First-principles data

Within DFT-PBEsol, cubic ordered InAs$_{0.25}$P$_{0.75}$ (P-43m, No. 215) (remark: doubtful: the gap is so narrow that the bands may be crossed or inverted) is found to have a calculated band gap of 0.1 eV. Within DFT-r2SCAN, the (010) face of monoclinic ordered Sn$_{0.5}$Si$_{2.5}$C (Cm, No. 8) (5.4 Å film) is found to have a density of states within about 0.2 eV of the Fermi level of 0.411 states/eV per atom. The (010) face of monoclinic GeSi$_{3}$C (Cm, No. 8) (7.1 Å film) was studied in DFT-PBE, where its ionization potential equals 4.8 eV. Neutral interstitial boron (B$_{i}$) in hcp ruthenium (P6$_{3}$/mmc, No. 194) (36-atom cell) was studied in DFT-PBEsol, where its largest shift of a host atom equals 0.120 Å. Within DFT-r2SCAN, arsenic at the silicon position (AsSi) (next to 1 Co and 3 Ni) in trigonal Co$_{2}$NiSi$_{6}$ (P-3m1, No. 164) (4.17% As) is found to have a lattice constant a of 3.774 Å, a lattice constant c of 9.274 Å, a mean distance from the doped site to its 4 nearest neighbours of 2.329 Å and a change in volume per atom of 0.838 %. Within DFT-PBEsol, vacancy-ordered double perovskite Cs2SnCl6 (Fm-3m) is found to have a formation energy of -1.6 eV per atom. monoclinic SnGe$_{2}$Te$_{3}$ (Cm, No. 8) was studied in DFT-PBE, where its lattice constant a equals 18.97 Å, its lattice constant b equals 4.310 Å, its lattice constant c equals 4.500 Å, its density equals 5.955 g/cm³, its mean distance to the nearest neighbour equals 2.891 Å and its β of the conventional cell equals 101.4 °. A neutral N vacancy (site 3 of 5) in In6N5P (P3m1) (36-atom cell, from the pure elements) was studied in DFT-r2SCAN, where its formation energy equals 1.4 eV.